Formula; Symmetry; Method; Result
orthorhombic HfMg6Y; Cmmm; r2SCAN; "interband part of Im ε(ω) at a photon energy of 0.5 eV 72; interband part of Im ε(ω) at a photon energy of 0.75 eV 42; interband part of Im ε(ω) at a photon energy of 1 eV 24; interband part of Im ε(ω) at a photon energy of 1.25 eV 22; interband part of Im ε(ω) at a photon energy of 1.5 eV 23; interband part of Im ε(ω) at a photon energy of 2 eV 18"
orthorhombic AuPd2Sc; Pmmn; r2SCAN; "interband part of Im ε(ω) at a photon energy of 3 eV 16; interband part of Im ε(ω) at a photon energy of 5 eV 8.3"
Pd5Pt6Zn; Immm; r2SCAN; "interband part of Im ε(ω) at a photon energy of 0.5 eV 147; interband part of Im ε(ω) at a photon energy of 0.75 eV 82; interband part of Im ε(ω) at a photon energy of 1 eV 58; interband part of Im ε(ω) at a photon energy of 1.25 eV 42; interband part of Im ε(ω) at a photon energy of 1.5 eV 32; interband part of Im ε(ω) at a photon energy of 2 eV 20"
tetragonal CuRuSrGe2; I-4m2; r2SCAN; "interband part of Im ε(ω) at a photon energy of 0.5 eV 51; interband part of Im ε(ω) at a photon energy of 0.75 eV 27; interband part of Im ε(ω) at a photon energy of 1 eV 22; interband part of Im ε(ω) at a photon energy of 1.25 eV 16; interband part of Im ε(ω) at a photon energy of 1.5 eV 13; interband part of Im ε(ω) at a photon energy of 2 eV 14"
orthorhombic NiSmSi2; Cmcm; r2SCAN; "interband part of Im ε(ω) at a photon energy of 0.5 eV 33; interband part of Im ε(ω) at a photon energy of 0.75 eV 20; interband part of Im ε(ω) at a photon energy of 1 eV 15; interband part of Im ε(ω) at a photon energy of 1.25 eV 16; interband part of Im ε(ω) at a photon energy of 1.5 eV 18; interband part of Im ε(ω) at a photon energy of 2 eV 18"
LaYSe2; R3m; r2SCAN+rVV10; "interband part of Im ε(ω) at a photon energy of 0.5 eV 18; interband part of Im ε(ω) at a photon energy of 0.75 eV 55; interband part of Im ε(ω) at a photon energy of 1 eV 44; interband part of Im ε(ω) at a photon energy of 1.25 eV 26; interband part of Im ε(ω) at a photon energy of 1.5 eV 11; interband part of Im ε(ω) at a photon energy of 2 eV 4.0"
rhombohedral Mg9La2Sr; R-3m; r2SCAN; "interband part of Im ε(ω) at a photon energy of 3 eV 7.5; interband part of Im ε(ω) at a photon energy of 5 eV 2.7"
tetragonal InSr2Si2; P4/mbm; r2SCAN; "interband part of Im ε(ω) at a photon energy of 0.5 eV 29; interband part of Im ε(ω) at a photon energy of 0.75 eV 28; interband part of Im ε(ω) at a photon energy of 1 eV 27; interband part of Im ε(ω) at a photon energy of 1.25 eV 18; interband part of Im ε(ω) at a photon energy of 1.5 eV 18; interband part of Im ε(ω) at a photon energy of 2 eV 19"
Mg4PdPt; C2/m; r2SCAN; "interband part of Im ε(ω) at a photon energy of 0.5 eV 35; interband part of Im ε(ω) at a photon energy of 0.75 eV 35; interband part of Im ε(ω) at a photon energy of 1 eV 27; interband part of Im ε(ω) at a photon energy of 1.25 eV 17; interband part of Im ε(ω) at a photon energy of 1.5 eV 12; interband part of Im ε(ω) at a photon energy of 2 eV 9.9"
orthorhombic Al10Co2Y; Cmcm; r2SCAN; "interband part of Im ε(ω) at a photon energy of 0.5 eV 75; interband part of Im ε(ω) at a photon energy of 0.75 eV 59; interband part of Im ε(ω) at a photon energy of 1 eV 50; interband part of Im ε(ω) at a photon energy of 1.25 eV 39; interband part of Im ε(ω) at a photon energy of 1.5 eV 37; interband part of Im ε(ω) at a photon energy of 2 eV 34"
rhombohedral Pd3Se4; R-3m; r2SCAN+rVV10; "interband part of Im ε(ω) at a photon energy of 0.5 eV 49; interband part of Im ε(ω) at a photon energy of 0.75 eV 52; interband part of Im ε(ω) at a photon energy of 1 eV 53; interband part of Im ε(ω) at a photon energy of 1.25 eV 55; interband part of Im ε(ω) at a photon energy of 1.5 eV 37; interband part of Im ε(ω) at a photon energy of 2 eV 20"
Hf4SiAs; P4/mcc; r2SCAN; "interband part of Im ε(ω) at a photon energy of 0.5 eV 47; interband part of Im ε(ω) at a photon energy of 0.75 eV 32; interband part of Im ε(ω) at a photon energy of 1 eV 23; interband part of Im ε(ω) at a photon energy of 1.25 eV 22; interband part of Im ε(ω) at a photon energy of 1.5 eV 22; interband part of Im ε(ω) at a photon energy of 2 eV 20"
rhombohedral Pd2RuY4; R-3m; r2SCAN; "interband part of Im ε(ω) at a photon energy of 3 eV 7.7; interband part of Im ε(ω) at a photon energy of 5 eV 8.1"
tetragonal Pd3Zr2Sc; P4/mmm; r2SCAN; "interband part of Im ε(ω) at a photon energy of 0.5 eV 65; interband part of Im ε(ω) at a photon energy of 0.75 eV 41; interband part of Im ε(ω) at a photon energy of 1 eV 28; interband part of Im ε(ω) at a photon energy of 1.25 eV 20; interband part of Im ε(ω) at a photon energy of 1.5 eV 14; interband part of Im ε(ω) at a photon energy of 2 eV 6.8"
tetragonal AuPd3La2Si4; P-4m2; r2SCAN; "interband part of Im ε(ω) at a photon energy of 3 eV 9.0; interband part of Im ε(ω) at a photon energy of 5 eV 7.3"
AuZn; I41/amd; r2SCAN; "interband part of Im ε(ω) at a photon energy of 3 eV 11; interband part of Im ε(ω) at a photon energy of 5 eV 3.7"
tetragonal Ga12AgSc3; P4/mmm; r2SCAN; "interband part of Im ε(ω) at a photon energy of 0.5 eV 98; interband part of Im ε(ω) at a photon energy of 0.75 eV 73; interband part of Im ε(ω) at a photon energy of 1 eV 75; interband part of Im ε(ω) at a photon energy of 1.25 eV 64; interband part of Im ε(ω) at a photon energy of 1.5 eV 51; interband part of Im ε(ω) at a photon energy of 2 eV 35"
monoclinic CoCuS4; P2/m; r2SCAN; "interband part of Im ε(ω) at a photon energy of 3 eV 8.5; interband part of Im ε(ω) at a photon energy of 5 eV 5.4"
hexagonal GaHf4C2As; P-6m2; r2SCAN; "interband part of Im ε(ω) at a photon energy of 3 eV 12; interband part of Im ε(ω) at a photon energy of 5 eV 9.6"
Sc5CuIn3; P63/mcm; r2SCAN; "interband part of Im ε(ω) at a photon energy of 3 eV 9.0; interband part of Im ε(ω) at a photon energy of 5 eV 11"
ScZnAl; Immm; r2SCAN; "interband part of Im ε(ω) at a photon energy of 0.5 eV 28; interband part of Im ε(ω) at a photon energy of 0.75 eV 21; interband part of Im ε(ω) at a photon energy of 1 eV 21; interband part of Im ε(ω) at a photon energy of 1.25 eV 23; interband part of Im ε(ω) at a photon energy of 1.5 eV 21; interband part of Im ε(ω) at a photon energy of 2 eV 13"
Ag2AuSn2; P-1; r2SCAN; "interband part of Im ε(ω) at a photon energy of 0.5 eV 52; interband part of Im ε(ω) at a photon energy of 0.75 eV 55; interband part of Im ε(ω) at a photon energy of 1 eV 53; interband part of Im ε(ω) at a photon energy of 1.25 eV 32; interband part of Im ε(ω) at a photon energy of 1.5 eV 26; interband part of Im ε(ω) at a photon energy of 2 eV 17"
tetragonal RuNb2Zr2; I4/mmm; r2SCAN; "interband part of Im ε(ω) at a photon energy of 0.5 eV 99; interband part of Im ε(ω) at a photon energy of 0.75 eV 62; interband part of Im ε(ω) at a photon energy of 1 eV 39; interband part of Im ε(ω) at a photon energy of 1.25 eV 34; interband part of Im ε(ω) at a photon energy of 1.5 eV 27; interband part of Im ε(ω) at a photon energy of 2 eV 26"
tetragonal In2Pd2Rh4C; P4/mmm; r2SCAN; "interband part of Im ε(ω) at a photon energy of 3 eV 10; interband part of Im ε(ω) at a photon energy of 5 eV 7.1"